DFT results

ordered Cs₀.₅Rb₀.₅LiHgTe₂ in Cmm2; GW (G0W0@PBEsol); computed bandgap energy: 2.68 eV
Pt2Cu2Al in I4/mmm; MS0; computed bandgap energy: 0.00 eV
ScWF₆ in Fm-3m; r²SCAN+SOC; computed bandgap energy: 0.00 eV
ordered Cd₀.₂Hg₀.₄Zn₀.₄Te in Imm2; HSE06; computed bandgap energy: 0.91 eV